Simulation summary

PBEsol predicts that Cr<sub>4</sub>N (Cmmm) has a softest optical mode frequency at q = 0 (negative if unstable) of 59.84 cm⁻¹.
MACE-MPA-0 (machine-learned potential) gives CdZn<sub>3</sub>O<sub>4</sub> (P-4m2) (+0.5% uniaxial strain parallel to [001]) a softest optical mode frequency at q = 0 (negative if unstable) of 66.06 cm⁻¹.
rVV10 predicts that HgSnSe (Cmme) (under biaxial strain of +2% in the (001) plane) has a softest optical mode frequency at q = 0 (negative if unstable) of -60.69 cm⁻¹.
r2SCAN gives MoPt2-type VPt<sub>2</sub> a softest optical mode frequency at q = 0 (negative if unstable) of 107.3 cm⁻¹.
PBEsol gives Hg3ZnSTe3 (R3m) a softest optical mode frequency at q = 0 (negative if unstable) of 15.20 cm⁻¹.
r2SCAN gives strontium orthogermanate (Ama2) (under biaxial strain of -3% in the (010) plane) a softest optical mode frequency at q = 0 (negative if unstable) of 80.80 cm⁻¹, an average high-frequency dielectric constant of 3.180 and a n<sub>avg</sub> (long-wavelength limit, mean over directions) of 1.783.
HSE06 gives CuSnF<sub>6</sub> (P-1) ([010] axis strained by -4.5%, remaining dimensions unchanged) a softest optical mode frequency at q = 0 (negative if unstable) of 95.38 cm⁻¹.
PBEsol predicts that PtNi3O6 (R3) (+2% biaxial strain in the (0001) plane) has a softest optical mode frequency at q = 0 (negative if unstable) of 172.3 cm⁻¹.
HSEsol predicts that ZrAuAl (P6<sub>3</sub>/mmc) has a softest optical mode frequency at q = 0 (negative if unstable) of -125.8 cm⁻¹.
PET-MAD-S 1.6+D3(BJ) (machine-learned potential) gives rutile SnO2 (P42/mnm) (+2.4% shear strain between [001] and [110]) a softest optical mode frequency at q = 0 (negative if unstable) of 107.4 cm⁻¹.
r2SCAN predicts that Hf<sub>3</sub>Ti<sub>2</sub>In (Cmmm) (at p = 6 GPa) has a softest optical mode frequency at q = 0 (negative if unstable) of 105.0 cm⁻¹.
HISS gives YPt<sub>2</sub>Cu (P4/mmm) a softest optical mode frequency at q = 0 (negative if unstable) of 103.3 cm⁻¹.
PBEsol predicts that rutile-type zirconia (at p = 6 GPa) has a softest optical mode frequency at q = 0 (negative if unstable) of 73.79 cm⁻¹, an isotropic average of the lattice thermal conductivity tensor at 300 K of 16.96 W/m·K, a phonon thermal conductivity perpendicular to the c-axis at 300 K of 15.12 W/m·K, a c-axis lattice thermal conductivity at 300 K of 20.64 W/m·K and a κ<sub>l</sub>,avg (300 K, no isotope scattering) of 17.16 W/m·K. Experiment gives ZrO2 (phase not stated) at ambient pressure a thermal conductivity of 2 W/(m K) (typical value) and a thermal conductivity of 2 W/(m K) (273 to 1473 K).
GFN1-xTB (tight binding) gives ε-titanium monoxide (+4.5% biaxial (0001) strain at constant perpendicular cell length) a softest optical mode frequency at q = 0 (negative if unstable) of 40.39 cm⁻¹.
r²SCAN+D3(BJ) gives 1T-HfSe2 (P-3m1) (+3% shear strain between [1-100] and [0001]) a softest optical mode frequency at q = 0 (negative if unstable) of 103.7 cm⁻¹.
r2SCAN predicts that Ba<sub>2</sub>CoGa (R3m) (-0.5% uniaxial strain parallel to [11-20]) has a softest optical mode frequency at q = 0 (negative if unstable) of 30.69 cm⁻¹.
PET-MAD-S 1.6 (machine-learned potential) gives Cd2Sn2AsBiSb2 (C2) a softest optical mode frequency at q = 0 (negative if unstable) of 35.15 cm⁻¹.
PBEsol gives MnCuAl<sub>2</sub> (P4/mmm) a softest optical mode frequency at q = 0 (negative if unstable) of 180.8 cm⁻¹.
Stillinger-Weber (force field) predicts that CdZn<sub>3</sub>Se<sub>2</sub>Te<sub>2</sub> (Pm) has a softest optical mode frequency at q = 0 (negative if unstable) of 67.56 cm⁻¹.
PBEsol gives PbSnSSe (P2/m) (-1% uniaxial strain parallel to [100]) a softest optical mode frequency at q = 0 (negative if unstable) of -45.07 cm⁻¹.
PBEsol gives Zr<sub>2</sub>RuIn (P4/mmm) a softest optical mode frequency at q = 0 (negative if unstable) of 80.73 cm⁻¹.
r²SCAN+D3(BJ) predicts that MgMn<sub>2</sub>O<sub>8</sub> (P-3m1) has a softest optical mode frequency at q = 0 (negative if unstable) of -46.38 cm⁻¹.
PET-MAD-S 1.6 (machine-learned potential) gives CaMg<sub>5</sub>P<sub>4</sub> (P-3m1) a softest optical mode frequency at q = 0 (negative if unstable) of 89.92 cm⁻¹, an isotropic average of the lattice thermal conductivity tensor at 300 K of 3.559 W/m·K, a phonon thermal conductivity perpendicular to the c-axis at 300 K of 3.738 W/m·K, a c-axis lattice thermal conductivity at 300 K of 3.202 W/m·K and a κ<sub>l</sub>,avg (300 K, no isotope scattering) of 3.615 W/m·K.
rev-vdW-DF2 predicts that rock-salt PbSe (Fm-3m) (+1% biaxial strain in the (110) plane) has a softest optical mode frequency at q = 0 (negative if unstable) of 31.51 cm⁻¹.